DFT results

[r2SCAN+rVV10] single Fe adatom at a densely packed step edge of Nb(110) (remark: the adatom is metastable, as it's lower once it enters or rearranges the surface; the slab's magnetism may be an artefact): adsorption energy difference between the foot of the step and the terrace (step minus terrace, negative if the step is favored) = -0.747 eV
[GGA-PBEsol] isolated Rh adatom at the A-type step (square microfacet) of Au(111) (remark: the adatom is metastable, as it's lower once it enters or rearranges the surface): adsorption energy difference between the foot of the step and the terrace (step minus terrace, negative if the step is favored) = -1.209 eV
[RPBE] one adsorbed Hf atom at an A-type step (square, {100}-like step face) on Hf(0001) (remark: the slab's magnetism may be an artefact): adsorption energy difference between the foot of the step and the terrace (step minus terrace, negative if the step is favored) = -0.994 eV